{"compound": "Cs3RbAu4", "space_group": "Pm-3m", "method": "B3PW91", "volume [Å³ per atom]": 51.0}
{"compound": "Sn2PbSi", "space_group": "I-42d", "method": "DFT-PBEsol", "volume [Å³ per atom]": 31.9}